Q: What does r2SCAN give for Al3 Ga4 N7 (R3m)?
A: The computed largest gap near EF is 2.717 eV and the computed E_gap (HOMO-LUMO) is 2.717 eV.

Q: What does r2SCAN give for the (100) surface of Y4SiGeS2 (I-4m2) (14.1 Å film)?
A: The mean nearest-neighbour (NN) spacing is 2.812 Å, the slab thickness d between the centres of the outermost atoms is 11.63 Å and the minimum interatomic distance is 2.749 Å.